Calculated properties

According to PBE0-D3(BJ)/SMD//B3LYP-D4 with no outer waters, [Ge(OH)4](aq) + C6H8O7(aq) = [Ge(C6H6O7)(OH)2(H2O)](aq) + H2O (ligand, in any protonation state: citrate) (remark: not checked against measurements, and ωB97M-V/SMD's mean absolute error on binding constants is 8.1 log units) has a log K at 25 °C of -1.3. According to DLPNO-CCSD(T)/CBS//B3LYP-D4 plus ωB97M-V/SMD solvation with no outer waters, the aqueous equilibrium [Hf(OH)2(H2O)6]²⁺ + H3PO4 ⇌ [Hf(HPO4)(H2O)6]²⁺ + 2 H2O (ligand, in any protonation state: phosphate) (remark: not checked against measurements, and ωB97M-V/SMD's mean absolute error on binding constants is 8.1 log units) has a log K at 25 °C of 9.6. At the ωB97M-V/SMD//B3LYP-D4 with 12 explicit outer waters plus a DLPNO-CCSD(T) correction found without them level, [Sn(OH)4(H2O)2](aq) + NH2OH(aq) = [Sn(NH2OH)(OH)4(H2O)](aq) + H2O (ligand, in any protonation state: hydroxylamine) (remark: not checked against measurements, and ωB97M-V/SMD's mean absolute error on binding constants is 1.8 log units) shows a log K at 25 °C of 1.1. According to ωB97M-V/C-PCM//B3LYP-D4 with no outer waters, [NbOF(OH)2(H2O)2](aq) + HF(aq) = [NbOF2(OH)(H2O)2](aq) + H2O (remark: not checked against measurements, and ωB97M-V/SMD's mean absolute error on binding constants is 8.1 log units) has a log K at 25 °C of 7.6. At the ωB97M-V/SMD//B3LYP-D4 with 12 explicit outer waters level, the aqueous equilibrium [Hf(C2H5NO2)(OH)4(H2O)] + C2H5NO2 ⇌ [Hf(C2H4NO2)2(OH)2(H2O)] + 2 H2O (ligand, in any protonation state: glycinate) (remark: not checked against measurements, and ωB97M-V/SMD's mean absolute error on binding constants is 1.8 log units) shows a log K at 25 °C of 4.8 and a standard Gibbs energy of reaction (Δ_rG°) at 25 °C of -27.5 kJ/mol. According to r²SCAN-D4/SMD//B3LYP-D4 with 12 explicit outer waters, the reaction of [TaO(OH)3(H2O)2] with C10H16N2O8 in water to give [Ta(C10H12N2O8)(OH)(H2O)] and 4 H2O (ligand, in any protonation state: ethylenediaminetetraacetate) (remark: not checked against measurements, and ωB97M-V/SMD's mean absolute error on binding constants is 1.8 log units) has a log K at 25 °C of 11.9. According to PBE0-D3(BJ)/SMD//B3LYP-D4 with 12 explicit outer waters, [NbO(OH)3(H2O)2](aq) + H3PO4(aq) = [NbO(H2PO4)(OH)2(H2O)2](aq) + H2O (ligand, in any protonation state: phosphate) (remark: not checked against measurements, and ωB97M-V/SMD's mean absolute error on binding constants is 1.8 log units) has a log K at 25 °C of 3.3. At the LC-ωPBE-D3(BJ)/SMD//B3LYP-D4 with no outer waters level, the aqueous equilibrium [MoO3(OH)]⁻ + H3PO4 + H2O ⇌ [MoO2(HPO4)(OH)(H2O)2]⁻ (ligand, in any protonation state: phosphate) (remark: not checked against measurements, and ωB97M-V/SMD's mean absolute error on binding constants is 8.1 log units) shows a log K at 25 °C of 0.8. At the r²SCAN-D4/SMD//B3LYP-D4 with 12 explicit outer waters level, the aqueous equilibrium [TiF(OH)3(H2O)2] + HF ⇌ [TiF2(OH)2(H2O)2] + H2O (remark: not checked against measurements, and ωB97M-V/SMD's mean absolute error on binding constants is 1.8 log units) shows a log K at 25 °C of 6.2. According to PBE0-D3(BJ)/SMD//B3LYP-D4 with 12 explicit outer waters, [B(OH)3](aq) + C2H2O4(aq) = [B(C2O4)(OH)(H2O)](aq) + H2O (ligand, in any protonation state: oxalate) (remark: not checked against measurements, and ωB97M-V/SMD's mean absolute error on binding constants is 1.8 log units; a species often fell apart among outer waters) has a log K at 25 °C of 2.4. According to ωB97M-V/SMD//B3LYP-D4 with 12 explicit outer waters, [MoO4]²⁻ + C6H6O2 ⇌ [MoO3(C6H4O2)]²⁻ + H2O in water (ligand, in any protonation state: catecholate) (remark: not checked against measurements, and ωB97M-V/SMD's mean absolute error on binding constants is 1.8 log units) has a log K at 25 °C of -0.5 and a standard Gibbs energy of reaction (Δ_rG°) at 25 °C of 3.1 kJ/mol. At the ωB97M-V/SMD//B3LYP-D4 with 12 explicit outer waters level, the reaction of [Ti(OH)4(H2O)2] with C2H4O3 in water to give [Ti(C2H3O3)(OH)3(H2O)] and 2 H2O (ligand, in any protonation state: glycolate) (remark: not checked against measurements, and ωB97M-V/SMD's mean absolute error on binding constants is 1.8 log units) shows a log K at 25 °C of 11.8 and a standard Gibbs energy of reaction (Δ_rG°) at 25 °C of -67.2 kJ/mol.